triclinic KHSeO<sub>3</sub> (space group P-1), (110)-oriented surface, t<sub>film</sub> = 10.0 Å by HSE06 => calculated band gap 5.7 eV
tetragonal Fe<sub>2</sub>CoPt<sub>2</sub>Ni (space group P4mm), (110)-oriented surface, t<sub>film</sub> = 3.7 Å by PBEsol => work function 5.0 eV
cubic Sr<sub>2</sub>CaRuO<sub>6</sub> (space group Fm-3m) by SevenNet-0 (machine-learned potential) (remark: not the ground state) => volume 14 Å³ per atom
cubic BaSrSi (space group F-43m), (110)-oriented surface, t<sub>film</sub> = 5.5 Å by PBEsol => ionization potential 2.5 eV
tetragonal Ti<sub>2</sub>CrRh (space group P4/mmm), (110)-oriented surface, t<sub>film</sub> = 4.2 Å by r2SCAN => mean distance to the nearest neighbour 2.405 Å, distance between the film's outermost nuclei 2.368 Å, shortest distance between two atoms 2.356 Å
Zr4BN3 (space group Pm-3m), neutral B vacancy, 32-atom cell, from the pure elements by PBEsol => formation energy 0.6 eV
hexagonal Zr<sub>3</sub>Ti<sub>3</sub>Sn<sub>2</sub>Si (space group P-62m) by r2SCAN+rVV10 => density of states within about 0.4 eV of the Fermi level 0.568 states/eV per atom
Y4Rh (space group I-42d), Co substituting for Rh, 1 in 6 by HISS (remark: doubtful) => density of states within about 0.4 eV of the Fermi level 0.737 states/eV per atom, spin polarisation near the Fermi level 9.75 %, net spin moment of the cell 5.37 μB, largest spin moment on one atom 1.316 μB
tetragonal MoFePtNi (space group I-4m2), (100)-oriented surface, t<sub>film</sub> = 7.2 Å by AM05 => work function 4.4 eV
ordered BiSbS<sub>1.5</sub>Te<sub>1.5</sub>, 2D slab by PBEsol => electron affinity 4.9 eV
trigonal Ti<sub>6</sub>AuAs<sub>2</sub> (space group P31m), neutral vacant Ti site (6-fold site), 27-atom simulation cell by r2SCAN => density of states within about 0.4 eV of the Fermi level 0.841 states/eV per atom
Ni2As (space group Fm-3m), (111) surface, 9.3 Å film by HSEsol => calculated band gap 0.0 eV
cubic TlPdF<sub>3</sub> (space group Pm-3m), neutral vacant F site, relative to the pure elements, supercell of 40 atoms by HSE06 (remark: doubtful: it includes the strain energy of another functional's geometry) => formation energy 1.5 eV
monoclinic CuZnP<sub>2</sub>O<sub>7</sub> (space group C2/c) by BEEF-vdW => net magnetic moment 0.1 μB per atom
tetragonal MnFe<sub>8</sub> (space group I4/mmm) by PBEsol => volume 11 Å³ per atom
orthorhombic Ga<sub>5</sub>AlAs<sub>4</sub>Sb<sub>2</sub> (space group Pmm2), Ga-site Si (site 2 of 5), site fraction 1/10 by r2SCAN => lattice constant a 4.180 Å, lattice constant b 4.119 Å, lattice constant c 17.32 Å, mean distance from the doped site to its 4 nearest neighbours 2.501 Å, change in volume per atom 0.337 %
cubic NbSi (space group P2<sub>1</sub>3), (001)-oriented surface, t<sub>film</sub> = 7.5 Å by HSE12s+SOC => calculated band gap 0.0 eV
ZrNiSi2 (space group Cmcm), (001) surface, 7.6 Å film by BEEF-vdW => work function 4.5 eV
cubic MgIrAgIn (space group F-43m), (110)-oriented surface, t<sub>film</sub> = 4.6 Å by PBEsol => density of states within about 0.2 eV of the Fermi level 0.541 states/eV per atom
tetragonal Ta<sub>2</sub>Mo<sub>5</sub> (space group I4/mmm) by PET-MAD-S 1.6 (machine-learned potential) (remark: without LO-TO splitting) => highest zone-center phonon frequency 240 cm⁻¹
LaYAl2 (space group P4/mmm), Ga substituting for Al, 1 in 16 by optB88-vdW => density of states within about 0.4 eV of the Fermi level 0.508 states/eV per atom
CdFe2O4 (space group I41/amd) by AM05+U => largest spin moment on one atom 4.347 μB
W2SeTe3, neutral Te-on-Se antisite in a sheet, 36-atom cell by N12 => density of states within about 0.4 eV of the Fermi level 0.230 states/eV per atom
tetragonal IrO<sub>2</sub> (space group P4<sub>2</sub>/mnm), (101)-oriented surface, t<sub>film</sub> = 10.3 Å by EV93 => work function 4.7 eV